Simulation summary

a Si dangling bond (backed by three C) near the interface of nitrided SiO2 on the polar faces of 4H-SiC, 0.7 Å into the 4H-SiC from interface 1, the Si face, (0001), of 4H-SiC against nitrided SiO2, total charge 0, reaction: Si• + HCl → Si-Cl + H by DFT-r2SCAN (remark: one path at one site in one model; only H's modes are counted, with one too many at the saddle; not checked against measurements) => zero-point correction to the forward barrier (with hydrogen) -0.083 eV, zero-point correction to the forward barrier (with deuterium) -0.059 eV, zero-point correction to the reverse barrier (with hydrogen) 0.069 eV, zero-point correction to the reverse barrier (with deuterium) 0.049 eV, zero-point correction to the reaction energy (with hydrogen) -0.152 eV, zero-point correction to the reaction energy (with deuterium) -0.108 eV
migration of Ni along a Σ3 [1-10](112) symmetric tilt grain boundary in fcc-Al by DFT-r2SCAN (remark: this method missed its lab check) => energy of the substitutional Ni above the most stable state of Ni there 0.25 eV, energy of the pair of substitutional Ni and a vacancy on Al sites above the most stable state of Ni there 0.55 eV, energy of the Ni interstitial or interstitialcy above the most stable state of Ni there 0.00 eV
monoclinic InGaZnO4 [No. 10], lithium atom occupying a zinc lattice site complexed with a tungsten atom occupying an indium lattice site (Li(Zn)–W(In)), Ga and Zn ordered in rows, charge 0, spin 1, on the In site with 6 O at a mean 2.19 Å, about C1 symmetry, nucleus: Zn with 4 O at 1.96 to 2.03 Å, 3.55 Å from the atom with the most spin by r2SCAN on HSE06 geometries (remark: sensitive to the k-mesh) => quadrupole coupling eQVzz/h of ⁶⁷Zn 6.75 MHz, net spin on the atom (in its Voronoi cell) 0.003 electrons
alpha-quartz SiO2 [No. 154], gallium atom occupying a silicon lattice site complexed with a phosphorus atom occupying a silicon lattice site (Ga(Si)–P(Si)), charge +1, spin 1/2, about C1 symmetry, nucleus: Ga with 4 O at 1.75 to 1.92 Å, part of the defect, 1.92 Å from the atom with the most spin by DD-PBE0 on HSE06 geometries (remark: HSE06, which gave the structure, may spread the hole too far; the isotropic part lacks core polarization) => isotropic ⁶⁹Ga hyperfine coupling a -71.3 MHz, axial ⁶⁹Ga hyperfine coupling b (A∥ = a + 2b) 0.96 MHz
anatase TiO2 [I41/amd], Se on O's site by r2SCAN with HSE06 band edges (remark: an unsure finite-size correction; the host's gap is unsure) => transition level above valence band (+6/+4) 2.23 eV, transition level below conduction band (+6/+4) 1.41 eV
amorphous gallium zinc oxide with an atomic Ga:Zn ratio of 5:1, Ga atom (with a share of the trapped electrons; neighbours O at 1.88, 1.89 and 1.90 Å; nearest metal Ga at 2.51 Å; 2.52 Å from the defect) at interstitial H (charge -1; as a hydroxyl; nearest metals Zn at 2.5 Å, Ga at 2.5 Å, Ga at 2.5 Å, Ga at 2.6 Å and Ga at 2.8 Å) by HSE06 on r2SCAN geometries (remark: such values missed their lab check; a learned potential made the glass; metals trap two of the electrons; includes a lasting rearrangement of the glass) => quadrupole coupling C_Q of ⁷¹Ga -23.7 MHz, field-gradient asymmetry η 0.23
4H-SiC, gallium atom occupying a silicon lattice site complexed with a fluorine interstitial (Ga(Si)–F(i)), 4H polytype, charge -1, spin 1/2, on the hexagonal site of Si, about C1 symmetry, nucleus: Si with 4 C at 1.83 to 1.89 Å, 1.83 Å from the atom with the most spin, mean of 2 alike by DFT-HSE06 (remark: this charge is never the stable one) => net spin on the atom (in its Voronoi cell) 0.011 electrons, net s spin on the atom (in its PAW sphere) -0.003 electrons, net p spin on the atom (in its PAW sphere) -0.007 electrons, net d spin on the atom (in its PAW sphere) 0.013 electrons
F/Si(100)-(2×1) with F-Si-Si-F dimers, etch step (*Si)2(*SiF)SiF + F2(g) → (*Si)(*SiF)SiF2 + *SiF (F2 breaking the Si-Si back bond; biaxially strained by -2%), A_cell = 1.14 nm² by HSE06-D3(BJ)//r2SCAN+rVV10 (remark: not checked against measurements) => reaction energy (from the separated reactants to the product) -6.74 eV
rhombohedral Bi3SbTe6 [No. 166], fluorine atom occupying a tellurium lattice site (F(Te)), alloy with ordered site occupancy, 3a crystallographic site with 6 adjacent bismuth atoms, 3.26 Å away on average by DD-RSH-CAM (remark: a charge may not be stable; a further charge may be stable; this method missed its lab check) => highest stable charge 1 e, lowest stable charge -1 e
RhCl2I···SiH2ClI product complex formed by gas-phase ligand exchange between RhCl3 and SiH2I2, calculated as a singlet by PW6B95-D3(BJ)//ωB97X-D3(BJ) (remark: not checked against measurements; a ground state's spin is unsure) => enthalpy at 298 K relative to the separated reactants -166.5 kJ/mol
initially clean TiN(100) in which N is replaced by 3 F, 2.8 per square nanometre, recoil ejection of TiF4 from the surface, collective outward surface-normal recoil of 9.062 eV on TiF4 with its co-shared ligands, 1 Ti-N and 4 F-Ti substrate bonds, Ti 0.20 Å below the highest atom, 0.71 nm² cell, 0 K, one trajectory by r2SCAN molecular dynamics => gain in potential energy (at 15.37 fs) 2.17 eV, gain in potential energy (at 32.11 fs) 3.51 eV, gain in potential energy (at 51.76 fs) 4.90 eV, gain in potential energy (at 74.22 fs) 5.35 eV, gain in potential energy (at 96.67 fs) 5.35 eV, gain in potential energy (at 120.72 fs) 4.79 eV
TaN [P-6m2], Ca migration by the vacancy mechanism, on Ta's site, paired with a vacancy of Ta by PBEsol on r2SCAN geometries (remark: not checked against measurements; a structure wasn't relaxed in its final electronic state) => solute-vacancy binding energy (positive if they attract) 0.85 eV